compound	case	functional	remark	thermochemical threshold energy at 0 K [eV]
gas-phase ion-pair formation e⁻ + RhCp(CO)(PH3) → RhCp(CO)⁻ + PH3⁺ + e⁻	-	r2SCAN-D4//ωB97X-D3(BJ)	not checked against measurements	10.17
the gas-phase dissociative electron attachment e⁻ + SiH(NMe2) → SiH⁻ + NMe2	-	B2GP-PLYP-D3(BJ)//ωB97X-D3(BJ)	not checked against measurements	2.93
gas-phase electron–AlOCl collision process yielding the AlCl⁺ fragment ion, a neutral O atom and 2 free electrons	-	PBE0-D3(BJ)//ωB97X-D3(BJ)	not checked against measurements	13.28
gas-phase ion-pair formation e⁻ + FeCpEt(CO) → FeCpEt⁻ + CO⁺ + e⁻	-	PBE0-D3(BJ)//ωB97X-D3(BJ)	not checked against measurements; the double hybrid and the other functionals disagree; a ground state's spin is unsure	14.20
gas-phase electron-impact dissociative ionization YH₂(OH) + e⁻ → OH⁺ + YH₂ + 2e⁻	-	PBE0-D3(BJ)//ωB97X-D3(BJ)	not checked against measurements	18.39
gas-phase ion-pair formation e⁻ + InCl3(PMe3) → InCl3⁻ + PMe3⁺ + e⁻	-	PBE0-D3(BJ)//ωB97X-D3(BJ)	not checked against measurements	6.72
gas-phase dissociative electron attachment e⁻ + AlH3(NMe3) → AlH2(NMe3) + H⁻	-	ωB97M-V//ωB97X-D3(BJ)	not checked against measurements	3.11
the gas-phase dissociative ionization e⁻ + nPrCHO → CH2CH2CHO⁺ (much stretched) + CH3 + 2 e⁻	parent molecule: butanal	r2SCAN-D4//ωB97X-D3(BJ)	DFT may falsely share the charge between the ion's pieces	11.61